crystal & space group & system & functional & bulk modulus B [GPa] \\
\hline
ordered In$_{0.25}$Al$_{0.75}$Sb$_{0.25}$As$_{0.75}$ & P3m1 & - & DFT (PBEsol) & 62 \\
Ga$_2$InBSb$_4$ & R3m & - & PET-OMat-S (machine-learned potential) & 48 \\
VAs & I41md & - & PET-OMAD-S (machine-learned potential) & 154 \\
V2CrCu & P4/mmm & - & PET-OMat-S (machine-learned potential) & 191 \\
GdCuO2 & R-3m & - & DFT (PBEsol) & 123 \\
Al$_3$Ga$_3$As$_2$Sb$_4$ & P3m1 & - & DFT (PBEsol) & 56 \\
Mg2AgO6I & R3 & R3 order with 88% unlike pairs & SevenNet-0 (machine-learned potential) & 101 \\
CuBaPSe$_4$ & I$\bar{4}$ & - & DFT (PBEsol) & 30 \\